{"formula": "(11-20) La3P2S surface", "sg": "P-3m1", "case": "film 8.4 angstroms in thickness", "xc": "r2SCAN", "electronic DOS in a window of about ±0.2 eV centered on the Fermi energy [states/eV per atom]": 0.436}
{"formula": "magnesium hafnium nitride (MgHfN2)", "sg": "I41/amd", "case": "Mg-site Au, sublattice concentration 1/8", "xc": "HSE06", "remark": "doubtful: it includes the strain energy of another functional's geometry", "substitution energy [eV]": 5.72}
{"formula": "Sc-Hf-Zr-Zn compound Sc2HfZr3Zn6", "sg": "I4mm", "xc": "HSE12s", "electronic DOS in a window of about ±0.4 eV centered on the Fermi energy [states/eV per atom]": 0.532, "mixing enthalpy with respect to P4/mmm ScZr2Zn3 and P4/mmm ScHf2Zn3 [meV atom⁻¹]": -0.617}
{"formula": "Zr-Ti-Nb-Bi compound Zr4Ti2NbBi", "sg": "Amm2", "xc": "PBEsol", "longitudinal sound speed in the polycrystalline material [km/s]": 4.275, "transverse sound velocity vt of the polycrystalline aggregate [km/s]": 1.808, "θD from elastic constants [K]": 222.5}
{"formula": "La-Cu-Ga-Sn compound La2Cu4Ga3Sn", "sg": "C222", "case": "Ga-site Au (5-fold site), sublattice concentration 1/9", "xc": "HSE06", "electronic DOS in a window of about ±0.4 eV centered on the Fermi energy [states/eV per atom]": 0.419}
{"formula": "Gd-Ag-Zn compound Gd2AgZn", "sg": "P4/mmm", "xc": "HSE06", "magnetic moment [μB per atom]": 3.76}
{"formula": "tetragonal ZnV2O4", "case": "vanadium-site Bi, sublattice concentration 1/8", "xc": "r2SCAN", "remark": "doubtful: it includes the strain energy of another functional's geometry", "substitution energy [eV]": 5.83}
{"formula": "TiAl3-type VPt3", "case": "Pt-site Ir (site 2 of 2), sublattice concentration 1/24", "xc": "PBEsol", "electronic DOS in a window of about ±0.4 eV centered on the Fermi energy [states/eV per atom]": 0.981, "spin polarization around the Fermi energy [%]": 8.91, "total spin moment ms of the cell [Bohr magnetons]": 1.899, "maximum local spin moment [Bohr magnetons]": 0.289}
{"formula": "SrMg2Ag9", "sg": "R-3m", "case": "neutral Sr vacancy, 48-atom cell, from the pure elements", "xc": "r2SCAN", "E_form [eV]": 2.52}
{"formula": "cesium gold phosphide (CsAu2P)", "sg": "Cmcm", "case": "(110) face, film 8.7 angstroms in thickness", "xc": "HSE06", "electron affinity (EA) [eV]": 2.47}
{"formula": "MgYPd4Sn2", "sg": "R-3m", "case": "(11-20) surface, 4.6 Å film", "xc": "r2SCAN", "E_vac − EF [eV]": 3.56}
{"formula": "yttrium cobalt phosphide (Y2Co12P7)", "sg": "P-6", "case": "Y-site La (15-fold site), sublattice concentration 1/4", "xc": "PBEsol", "electronic DOS in a window of about ±0.4 eV centered on the Fermi energy [states/eV per atom]": 0.712, "spin polarization around the Fermi energy [%]": -7.02, "total spin moment ms of the cell [Bohr magnetons]": 9.313, "maximum local spin moment [Bohr magnetons]": 0.712}
{"formula": "Co-Ag-Cu compound Co2Ag2Cu", "sg": "R3m", "xc": "vdW-DF-C09", "remark": "doubtful: it includes the strain energy of another functional's geometry", "formation energy from the elements [eV per atom]": 0.39}
{"formula": "lanthanum palladium antimonide (LaPdSb2)", "sg": "P4/nmm", "case": "(100) face, film 8.9 angstroms in thickness", "xc": "r2SCAN", "electronic DOS in a window of about ±0.2 eV centered on the Fermi energy [states/eV per atom]": 0.631}
{"formula": "V-W-Pt compound VWPt6", "sg": "P-6m2", "case": "Pt-site Au (site 2 of 2), sublattice concentration 1/18", "xc": "r2SCAN", "electronic DOS in a window of about ±0.4 eV centered on the Fermi energy [states/eV per atom]": 0.716}
{"formula": "Cu2CdGeSTe3", "sg": "Cm", "xc": "HSE06", "calculated bandgap [eV]": 0.87}
{"formula": "Pd2ZnIn2", "case": "(100) film, about 10 Å thick (on the ordered crystal's own axes), with Sn for the outermost In", "xc": "PBEsol", "E_vac − EF [eV]": 4.65}
{"formula": "La-Au-Ga-Al compound La2Au3GaAl4", "sg": "P-4m2", "case": "neutral Al monovacancy (site 3 of 3), periodic cell with 30 atoms", "xc": "PBEsol", "electronic DOS in a window of about ±0.4 eV centered on the Fermi energy [states/eV per atom]": 0.534}
{"formula": "Ta-Mn compound Ta3Mn", "sg": "P4/mmm", "case": "(110) face, film 8.8 angstroms in thickness", "xc": "r2SCAN", "electronic DOS in a window of about ±0.2 eV centered on the Fermi energy [states/eV per atom]": 0.922}
{"formula": "Pd-In compound PdIn", "sg": "P213", "case": "(001) face, film 7.8 angstroms in thickness", "xc": "r2SCAN", "remark": "doubtful", "electronic DOS in a window of about ±0.2 eV centered on the Fermi energy [states/eV per atom]": 0.295}
{"formula": "Mn-Cu-Ga compound MnCuGa", "case": "(11-20) film, thickness ≈ 8 Å, Li substituted for the outermost Cu", "xc": "PBEsol", "avg. NN distance rNN [Å]": 2.480, "geometric thickness (center to center of the outermost atoms) [Å]": 7.122, "minimum distance d_min from a substitution site to any atom in the rest of the slab [Å]": 2.541}
{"formula": "Ti-Ta-Al compound TiTaAl", "sg": "P63/mmc", "case": "(10-10) face, film 3.9 angstroms in thickness", "xc": "EAM (force field)", "E_surf [J/m^2]": 1.27}
{"formula": "Ca-Au-In compound Ca4Au5In", "sg": "P4/mmm", "xc": "PBEsol", "electronic DOS in a window of about ±0.4 eV centered on the Fermi energy [states/eV per atom]": 0.529}
{"formula": "La-Pt-Zn-Cd compound La3Pt4Zn2Cd2", "sg": "Imm2", "xc": "r2SCAN", "electronic DOS in a window of about ±0.4 eV centered on the Fermi energy [states/eV per atom]": 0.505, "mixing enthalpy with respect to Immm La3Pt4Zn4 and Immm La3Pt4Cd4 [meV atom⁻¹]": 13.18}
{"formula": "O1-nickel(IV) oxide", "sg": "P-3m1", "case": "O-site Be, sublattice concentration 1/18", "xc": "r²SCAN+D3(BJ)", "total spin moment ms of the cell [Bohr magnetons]": 2, "maximum local spin moment [Bohr magnetons]": 0.681}
{"formula": "Sr (strontium)", "sg": "Im-3m", "xc": "PBEsol+D3(BJ)", "electronic DOS in a window of about ±0.2 eV centered on the Fermi energy [states/eV per atom]": 1.383, "avg. Fermi velocity vF [10⁵ m/s]": 2.591}
{"formula": "InGaS2", "sg": "C2/c", "case": "(100) surface, 11.7 Å film", "xc": "HSE06", "calculated direct band gap [eV]": 0.469}
{"formula": "cesium rubidium gold oxide (CsRb3Au4O4)", "sg": "Imm2", "xc": "MACE-MPA-0 (machine-learned potential)", "GH [GPa]": 10.20, "Young's modulus (Voigt–Reuss–Hill average) [GPa]": 26.99, "highest Γ-point phonon frequency of the simulation cell [cm^-1]": 488.4, "mixing enthalpy with respect to I4/mmm RbAuO and I4/mmm CsAuO [meV atom⁻¹]": 4.949, "Poisson's ratio (Hill)": 0.323, "longitudinal sound speed in the polycrystalline material [km/s]": 2.437}
{"formula": "V-W compound V3W5", "sg": "P4/mmm", "case": "neutral W monovacancy (next to 5 V and 9 W), periodic cell with 32 atoms", "xc": "HSE06", "electronic DOS in a window of about ±0.4 eV centered on the Fermi energy [states/eV per atom]": 0.576}
{"formula": "tantalum tungsten molybdenum sulfide (Ta2W2MoS10)", "sg": "Cm", "case": "sheet, 2L", "xc": "r²SCAN+SOC", "E_vac − EF [eV]": 5.75}
{"formula": "W-Re-Mo-Sn compound W4Re3MoSn4", "sg": "Amm2", "xc": "r²SCAN+rVV10", "mean atomic volume [A^3/atom]": 18.1}
{"formula": "Sc-Ti-Ga compound Sc2TiGa9", "sg": "P4/mmm", "case": "neutral antisite Ti on the Ga sublattice (site 3 of 4), 24-atom supercell, elemental reference states", "xc": "r2SCAN", "E_form [eV]": 0.32}